Computed values

Within r²SCAN, Ag4ZnIn2 (space group C2/m) is found to have an elastic tensor component C44 of 32.7 GPa, an elastic tensor component C55 of 34.1 GPa, an elastic tensor component C66 of 26.7 GPa, an elastic tensor component C15 of 8.2 GPa, an elastic tensor component C25 of 0.9 GPa and an elastic tensor component C35 of -5.5 GPa. Within r²SCAN, Hf2MoAl3 (space group R-3m) is found to have an average Hf Bader charge of 1.17 e, an average Mo Bader charge of -2.68 e and an average Al Bader charge of 0.11 e. Sc2Al3 (space group Fdd2) was studied in r²SCAN (remark: metallic, and in good metals electrons carry most of the heat), where its B/G equals 1.71, its v_l equals 7.07 km s⁻¹, its sound velocity v_T (shear mode) equals 4.05 km s⁻¹, its average sound speed v_avg equals 4.50 km s⁻¹, its characteristic Debye temperature Θ equals 501 K and its κ_L,min equals 1.2 W/m·K. Within r²SCAN, Ba2CaTaO6 (space group C2/m) is found to have an O spin moment magnitude (with SOC) of 0.17 Bohr magnetons and a total spin mag. moment incl. SO coupling of 1.00 μB per formula unit.